Compound & Space group & System & Functional & Remark & Result \\
\hline
ordered Cd$_{0.5}$Mg$_{0.5}$S$_{0.5}$Se$_{0.5}$ & R3m & - & r2SCANh & - & calculated lowest direct bandgap 2.286 eV \\
GaMg$_{2}$AgO$_{4}$ & I-42m & shear strain of +2.25% between the [001] and [100] directions & DFT (PBEsol) & - & lowest Γ-point phonon frequency excluding acoustic modes (imaginary reported as negative) 81.40 cm⁻¹ \\
Hg3Zn2Te5 & I-4m2 & +1.2% uniaxial strain along [001] & Stillinger-Weber (force field) & - & ΔE vs. the undeformed cell 0.511 meV per atom; uniaxial stress σ (positive in tension) 0.436 GPa \\
Al$_{3}$PdZr$_{3}$Ge$_{2}$ & P-62m & - & mBEEF & - & volume 17.3 Å3/atom \\
YCu4Ga2 & I4/mmm & - & HSE06 hybrid DFT & - & calculated band gap 0.00 eV \\
B2 FeCo & - & - & DFT (PBEsol) & without LO-TO splitting & maximum zone-center phonon frequency (no LO-TO splitting) 253 cm⁻¹ \\
Cu$_{2}$CaO$_{4}$ & Pmna & - & DFT (PBEsol) & doubtful & hole conductivity effective mass (directional harmonic mean) 2.536 m₀ \\
TaScB$_{2}$ & Amm2 & - & DFT (PBEsol) & - & intrinsic resistivity at 300 K 22.9 μΩ·cm \\
HgCs$_{2}$GeSe$_{4}$ & I-42m & - & SCAN+rVV10 & - & hole conductivity effective mass (directional harmonic mean) 0.706 m₀ \\
PdAuY$_{2}$ & Fm-3m & - & LDA+SOC & - & density of states within about 0.2 eV of the Fermi energy 0.716 states/eV per atom; average electron speed at the Fermi level 5.010 10⁵ m/s \\
scheelite-type BaMoO4 & I41/a & +0.75% biaxial strain in the (001) plane & HSE06+BSE & - & lowest direct exciton binding energy 2.033 eV; E$_{X}$ (lowest bright state) 3.849 eV; refractive index n at 589 nm with electron-hole interaction 1.947 \\
CuIrLaCa & P3m1 & - & PET-OMat-S (machine-learned potential) & - & incompressibility 62 GPa \\
wurtzite zinc monosulfide & P6$_{3}$mc & -0.8% strain applied along the [11-20] axis & r2SCAN meta-GGA & - & mean lateral strain ε$_{lat}$ 0.224 % \\
CuGe$_{2}$P$_{3}$ & Imm2 & - & LAK & doubtful: it includes the strain energy of another functional's geometry & formation energy per atom -0.13 eV per atom \\
Al$_{2}$GaAs$_{3}$ & Immm & - & r2SCAN meta-GGA & - & volume 18.5 Å3/atom \\
RhIr$_{3}$Mn$_{2}$Ta$_{2}$ & Fmmm & - & r2SCAN meta-GGA & doubtful: it relaxed to a cell whose proportions differ from the given one's by over 8% & mixing energy relative to TaMnIr$_{2}$ and TaMnRh$_{2}$ in the P4/mmm structure -6.272 meV per atom; ν (Hill average) 0.311; longitudinal acoustic velocity (polycrystalline average) 4.848 km/s; speed of sound (shear waves, polycrystal) 2.540 km/s; Debye temperature from elastic constants 344.0 K \\